compound  case  method  remark  BE(Mo 3d5/2) relative to the Fermi edge with single-line experimental calibration [eV]  Mo 3d5/2 binding energy shift relative to the substrate peak [eV]
pristine Mo(110)  surface Mo atom (bonded to 10 Mo, and to O and Mo of the adsorbate; level with the adsorbate-free surface's top heavy atom; one of 3 alike) beside the adsorbed product of the step MoO2Cl* → MoO2* + Cl* (earlier: MoO2Cl2 dissociates at its bond to Cl), coverage 0.89 per nm²  RPBE ΔSCF on r2SCAN+rVV10 geometries  its lab check passed, but had no case like this; the product may have lower forms  227.84  -0.06